DFT results

Within DFT (LDA), a freestanding sheet of NbS4V is found to have a work function of 6.24 eV.